First-principles data

Q: What does r2SCAN (VASP) give for Na interstitial at the (111) intrinsic stacking fault in InAs (F-43m) (net charge +1 e)?
A: The Bader charge of Na (on the lowest site in the fault) is 0.8 e, the shortest Na-As distance (on the lowest site in the fault) is 2.883 Å, the Bader charge of Na (far from the fault) is 0.8 e and the shortest Na-As distance (far from the fault) is 2.720 Å.

Task: estimate the r2SCAN+rVV10 result for single sodium adatom on an unsupported perfect monolayer of h-BN (at its adsorption site).
Answer: Bader charge of Na 0.10 e, Hirshfeld moment of Na 0.83 μB, net spin moment 1 μB, shortest Na-N distance 3.79 Å and shortest Na-B distance 3.84 Å

Task: estimate the r2SCAN result for Na occupying an interstitial site at the IDB* polarity inversion boundary parallel to (10-10) in ZnO (P6_3mc) (net charge +1 e).
Answer: Bader charge of Na (on the lowest site in the fault) 0.83 e, distance from Na to its nearest atom (on the lowest site in the fault) 2.18 Å, Bader charge of Na (far from the fault) 0.82 e and distance from Na to its nearest atom (far from the fault) 2.148 Å